First-principles data

When the MgVGe(1 0 0) surface (P4/nmm, #129) (9.5 Å slab) is calculated with hybrid DFT (HSE06), the N(E) within ~0.2 eV of EF is 0.359 states/eV per atom.
We ran PBEsol+SOC on the Ta2MnFe(1 1 0) surface (P4/mmm, #123) (4.3 Å slab) and found that its N(E) within ~0.2 eV of EF is 1.290 states/eV per atom, its maximum atom-resolved spin moment is 1.239 μB and its maximum absolute local orbital moment is 0.025 μB.
We ran DFT-PBEsol on the (101) surface of Nb4CoAs (P4/mcc) (5.9 Å film) and found that its N(E) within ~0.2 eV of EF is 1.003 states/eV per atom.
When the Mg2Pd3Sb(10-10) surface (P-3m1, #164) (3.9 Å slab) is calculated with DFT (LDA), the N(E) within ~0.2 eV of EF is 0.528 states/eV per atom.